Relaxed structures from a DFT study of these cases:
- solid Nb(C9H18N)4 (C9H18N has SMILES CC(C)(C)C(=[N-])C(C)(C)C); molecular crystal
- gaseous Nb(C9H18N)4 (C9H18N has SMILES CC(C)(C)C(=[N-])C(C)(C)C)

They can include metastable forms, forms that only their symmetry keeps from distorting, and reference structures, such as a clean host or a free molecule. Many lattices were held, and may come from another functional.

The crystal (Nb(C9H18N)4, net moment 4 μB), relaxed in rev-vdW-DF2 with the lattice free:
{"group": "Pnna", "cell": {"a": 16.516, "b": 15.538, "c": 15.183}, "sites": [["C", "8e", 0.0016, 0.0625, 0.2312], ["C", "8e", 0.0293, 0.2106, 0.9976], ["C", "8e", 0.0343, 0.6043, 0.2702], ["C", "8e", 0.0606, 0.1321, 0.5074], ["C", "8e", 0.0648, 0.5115, 0.281], ["C", "8e", 0.0912, 0.5504, 0.7239], ["C", "8e", 0.0974, 0.2232, 0.5176], ["C", "8e", 0.1003, 0.5011, 0.3747], ["C", "8e", 0.1136, 0.5189, 0.6307], ["C", "8e", 0.1233, 0.0124, 0.7057], ["C", "8e", 0.1274, 0.2364, 0.6126], ["C", "8e", 0.1335, 0.637, 0.7395], ["C", "8e", 0.1337, 0.0008, 0.2862], ["C", "8e", 0.1616, 0.232, 0.4426], ["C", "8e", 0.2031, 0.7318, 0.1325], ["C", "8e", 0.2126, 0.7068, 0.5179], ["C", "8e", 0.2255, 0.6322, 0.0067], ["C", "8e", 0.2461, 0.7224, 0.0435], ["H", "8e", 0.0006, 0.2196, 0.0623], ["H", "8e", 0.0114, 0.1225, 0.5557], ["H", "8e", 0.0157, 0.6175, 0.2019], ["H", "8e", 0.0161, 0.1207, 0.8143], ["H", "8e", 0.0171, 0.7177, 0.4459], ["H", "8e", 0.0355, 0.1245, 0.4406], ["H", "8e", 0.053, 0.1443, 0.9949], ["H", "8e", 0.054, 0.512, 0.4258], ["H", "8e", 0.0763, 0.2254, 0.658], ["H", "8e", 0.0844, 0.6487, 0.2856], ["H", "8e", 0.0872, 0.0442, 0.8851], ["H", "8e", 0.0932, 0.5653, 0.5805], ["H", "8e", 0.1008, 0.5056, 0.8602], ["H", "8e", 0.1061, 0.0814, 0.5179], ["H", "8e", 0.1069, 0.0796, 0.7183], ["H", "8e", 0.1112, 0.5063, 0.1458], ["H", "8e", 0.1133, 0.686, 0.6922], ["H", "8e", 0.1211, 0.6615, 0.8062], ["H", "8e", 0.1253, 0.0642, 0.1167], ["H", "8e", 0.1374, 0.7225, 0.1235], ["H", "8e", 0.146, 0.7063, 0.5135], ["H", "8e", 0.1484, 0.1971, 0.8767], ["H", "8e", 0.1494, 0.5484, 0.385], ["H", "8e", 0.1592, 0.6261, 0.9996], ["H", "8e", 0.1614, 0.0649, 0.2802], ["H", "8e", 0.1762, 0.1922, 0.632], ["H", "8e", 0.1801, 0.5129, 0.625], ["H", "8e", 0.1809, 0.5482, 0.2249], ["H", "8e", 0.1899, 0.0088, 0.7039], ["H", "8e", 0.1996, 0.6287, 0.7323], ["H", "8e", 0.2135, 0.7039, 0.3391], ["H", "8e", 0.225, 0.6841, 0.1804], ["H", "8e", 0.2284, 0.7167, 0.5872], ["H", "8e", 0.2345, 0.6427, 0.4976], ["H", "8e", 0.2461, 0.5815, 0.0524], ["H", "8e", 0.2473, 0.1197, 0.5582], ["N", "8e", 0.0317, 0.1376, 0.2416], ["N", "8e", 0.1324, 0.2421, 0.3654], ["Nb", "4d", 0.0823, 0.25, 0.25]]}

A free molecule (36 C, 72 H, 4 N and 1 Nb atoms, net moment 1 μB), relaxed in rev-vdW-DF2:
113
pbc="F F F"
H -0.496 -3.385 0.823
H -1.91 -3.107 -0.214
H -1.76 -4.641 0.689
H -2.007 -4.762 3.096
H -0.752 -3.518 3.327
H -2.341 -3.345 4.113
H -3.966 -4.32 1.455
H -4.459 -3.039 2.579
H -4.226 -2.666 0.851
H -4.038 -0.267 4.728
H -3.713 -1.974 4.393
H -4.716 -1.015 3.271
H -1.147 -1.311 4.638
H -1.683 0.362 4.943
H -0.516 0.021 3.629
H -3.731 0.808 1.846
H -2.044 1.319 2.084
H -3.238 1.542 3.398
H 4.037 0.265 -4.729
H 3.014 -1.112 -5.164
H 4.201 -1.26 -3.839
H 3.904 -0.048 -1.656
H 2.604 1.153 -1.467
H 3.912 1.433 -2.655
H 0.846 1.434 -3.265
H 0.98 0.569 -4.823
H 2.177 1.82 -4.399
H -0.844 -2.527 -2.299
H 0.448 -3.346 -1.397
H -0.221 -4.1 -2.871
H 1.99 -4.399 -3.632
H 2.838 -3.46 -2.38
H 3.073 -3.077 -4.106
H 0.199 -3.218 -5.088
H 1.182 -1.771 -5.39
H -0.411 -1.614 -4.609
H -3.082 2.956 -3.967
H -4.28 3.364 -2.71
H -4.543 1.971 -3.769
H -4.846 0.369 -1.945
H -4.621 1.638 -0.713
H -3.598 0.174 -0.675
H -3.192 0.008 -3.771
H -1.943 -0.305 -2.529
H -1.644 0.899 -3.804
H -0.911 3.25 0.995
H -0.761 4.935 0.42
H 0.198 3.632 -0.338
H -0.743 4.246 -2.667
H -1.413 5.61 -1.742
H -2.47 4.667 -2.809
H -4.109 3.995 -0.862
H -3.156 5.129 0.117
H -3.404 3.458 0.683
H 2.251 2.662 0.481
H 2.741 3.806 1.762
H 1.264 2.82 1.949
H 4.964 2.85 1.875
H 4.567 1.674 0.598
H 5.268 1.121 2.139
H 3.389 3.109 3.919
H 3.855 1.45 4.336
H 2.131 1.881 4.197
H 3.598 -0.68 4.535
H 4.979 -0.279 3.48
H 4.544 -1.969 3.769
H 4.351 -2.55 1.4
H 4.789 -0.897 0.898
H 3.269 -1.628 0.312
H 1.383 -2.167 1.912
H 2.518 -2.983 3.028
H 1.472 -1.659 3.614
N -1.292 -0.876 1.157
N 0.934 -0.704 -1.551
N -1.124 1.344 -0.839
N 1.482 0.236 1.234
C -2.063 -1.439 2.006
C 1.492 -1.085 -2.636
C -1.955 2.181 -1.331
C 2.527 0.343 1.961
C -1.579 -3.554 0.734
C -1.834 -3.677 3.198
C -3.839 -3.253 1.701
C -3.83 -0.989 3.922
C -1.407 -0.357 4.153
C -2.915 0.873 2.583
C 3.473 -0.587 -4.315
C 3.264 0.667 -2.199
C 1.554 1.005 -3.991
C 0.062 -3.142 -2.406
C 2.335 -3.389 -3.359
C 0.494 -2.239 -4.675
C -3.772 2.536 -3.22
C -4.094 0.901 -1.338
C -2.416 0.474 -3.142
C -0.778 3.879 0.103
C -1.629 4.594 -2.111
C -3.23 4.079 -0.21
C 2.295 2.817 1.569
C 4.57 1.838 1.687
C 3.133 2.047 3.769
C 4.129 -0.96 3.613
C 3.947 -1.549 1.176
C 2.067 -2.014 2.758
C -2.339 -2.961 1.927
C -2.581 -0.517 3.159
C 2.454 -0.045 -3.299
C 1.115 -2.444 -3.276
C -3.052 1.57 -2.265
C -1.914 3.67 -0.906
C 3.139 1.735 2.256
C 3.179 -1.008 2.405
Nb 0 0 0

A free molecule (36 C, 72 H, 4 N and 1 Nb atoms, net moment 1 μB), relaxed in rev-vdW-DF2:
113
pbc="F F F"
H -0.432 -3.613 1.024
H -1.567 -3.096 -0.241
H -1.784 -4.683 0.547
H -2.622 -4.928 2.764
H -1.272 -3.963 3.404
H -2.951 -3.573 3.858
H -4.096 -4.039 0.899
H -4.584 -2.701 1.963
H -3.914 -2.354 0.348
H -4.056 -0.31 4.605
H -4.071 -1.974 3.999
H -4.558 -0.633 2.931
H -1.535 -2.072 4.8
H -1.646 -0.366 5.295
H -0.39 -0.876 4.134
H -2.837 1.077 2.083
H -1.2 1.064 2.778
H -2.607 1.377 3.832
H 4.096 0.612 -4.539
H 3.665 -1.101 -4.672
H 4.411 -0.483 -3.175
H 3.125 1.096 -1.608
H 1.576 1.776 -2.157
H 3.071 2.134 -3.065
H 0.384 0.832 -4.143
H 1.231 -0.228 -5.303
H 1.789 1.444 -5.06
H -0.423 -2.857 -2.439
H 0.734 -3.204 -1.137
H 0.593 -4.327 -2.518
H 3.009 -4.191 -2.699
H 3.221 -2.894 -1.495
H 3.87 -2.702 -3.145
H 1.463 -3.84 -4.681
H 2.177 -2.283 -5.139
H 0.432 -2.395 -4.795
H -3.033 1.981 -4.161
H -4.223 2.915 -3.217
H -4.643 1.308 -3.829
H -5.258 0.394 -1.583
H -4.933 1.973 -0.828
H -4.112 0.51 -0.219
H -3.639 -0.696 -3.115
H -2.58 -0.814 -1.682
H -1.942 -0.134 -3.196
H -1.298 3.43 0.783
H -0.964 4.952 -0.096
H -0.024 3.476 -0.454
H -2.279 3.98 -3.423
H -0.616 3.578 -2.919
H -1.331 5.15 -2.479
H -4.194 3.999 -1.593
H -3.229 5.25 -0.788
H -3.725 3.799 0.114
H 1.671 -1.912 2.748
H 3.177 -2.793 2.352
H 2.202 -2.045 1.057
H 4.607 -1.577 3.77
H 3.199 -0.723 4.437
H 4.633 0.189 3.896
H 5.097 -1.609 1.318
H 5.216 0.167 1.296
H 4.091 -0.663 0.185
H 4.552 2.456 1.254
H 4.962 1.814 2.864
H 4.383 3.481 2.697
H 2.431 3.17 4.299
H 3.006 1.521 4.626
H 1.326 1.787 4.093
H 2.15 3.009 0.626
H 0.862 2.858 1.84
H 2.156 4.066 2.069
N -1.163 -0.966 1.216
N 0.951 -0.637 -1.566
N -1.282 1.208 -0.82
N 1.495 0.405 1.173
C -1.95 -1.545 2.037
C 1.614 -1.003 -2.594
C -2.156 1.949 -1.383
C 2.494 0.607 1.942
C -1.488 -3.634 0.713
C -2.308 -3.906 3.033
C -3.838 -3.017 1.224
C -3.852 -0.936 3.721
C -1.434 -1.037 4.446
C -2.248 0.792 2.969
C 3.696 -0.25 -3.98
C 2.532 1.356 -2.5
C 1.371 0.559 -4.55
C 0.576 -3.265 -2.222
C 3.029 -3.097 -2.561
C 1.427 -2.755 -4.49
C -3.825 1.909 -3.399
C -4.473 1.021 -1.126
C -2.834 -0.194 -2.553
C -1.022 3.855 -0.195
C -1.549 4.077 -2.61
C -3.385 4.161 -0.869
C 2.555 -1.921 2.09
C 3.988 -0.67 3.67
C 4.519 -0.677 1.201
C 4.26 2.454 2.316
C 2.368 2.121 3.966
C 1.935 3.049 1.705
C -2.395 -3.01 1.783
C -2.395 -0.71 3.278
C 2.318 0.128 -3.405
C 1.666 -2.503 -2.989
C -3.311 1.209 -2.128
C -2.056 3.493 -1.271
C 3.386 -0.635 2.254
C 2.786 2.033 2.479
Nb 0 0.004 0.001
